First-principles data

| formula | space group | system | functional | remark | result | experiment |
|---|---|---|---|---|---|---|
| InBi | P4/nmm | - | LDA | - | average Fermi velocity 6.828 10⁵ m/s | - |
| cubic LaLi3 | Pm-3m | - | PBEsol | without LO-TO splitting | ω_max(Γ) 274 cm⁻¹ | - |
| orthorhombic NiPdGeSi | Pmn2_1 | - | PBE | - | density of states N(E) averaged over approximately E_F ± 0.2 eV 0.256 states/eV per atom | - |
| rhombohedral ordered ZnSe0.5Te0.5 | R-3m | - | r2SCAN | - | ΔE_f -0.35 eV/atom | - |
| tetragonal BaSe3 | P-42_1m | - | vdW-DF-cx | without LO-TO splitting | ω_max(Γ) 224 cm⁻¹ | - |
| 10H-ZnS | - | at a pressure of 4.5 GPa | PBE | - | volumetric strain -5.550 % | - |
| Nb | Im-3m | - | optB88-vdW | - | calculated VBM–CBM gap 0.00 eV | band gap 0 eV (a metal, no gap) |
| trigonal ordered MoS0.25Se1.25Te0.5 | P3m1 | +0.8% (0001) biaxial strain | PBE+D3(BJ) | - | ε_⊥ (normal to the (0001) plane) -0.313 % | - |